Calculations on the (01-15) surface of Ge2 Mg3 Se2 [R-3m] with r2SCAN+rVV10 yield a surface energy of 0.6 J/m². With r2SCAN+rVV10, we obtain for Al4 As1 P3 [P63mc] a calculated least direct gap of 2.06 eV. With r2SCAN, we obtain for Hf2 N4 Sr1 Ti1 [R-3m] a magnetic moment of 0.0 μB per atom. With r2SCAN+rVV10, we obtain for Al1 Mn2 N3 [P-3m1] a density of 5.55 g/cm³, an energy above competing phases of 118 meV/atom, a cohesive energy of 5.06 eV/atom and a states at Fermi level of 0.15 per eV per atom. Calculations on O9 Sc1 Ta3 [Pmc21] with HSE06 yield a calculated band gap of 5.0 eV. With G0W0@r2SCAN, we obtain for Mo5 S36 Se6 W4 [P3] (start: r²SCAN) a least direct gap by G0W0 from r2SCAN of 2.48 eV and an excess of the least direct gap over the band gap by G0W0 from r2SCAN of 0.00 eV. With r2SCAN+rVV10, we obtain for Bi1 Sb1 Se3 [R3m] a volume of 28 Å³ per atom. With r2SCAN+U+rVV10, we obtain for the (0 0 1) surface of Fe6 Na5 O12 [P-1] an ionization energy of 3.0 eV.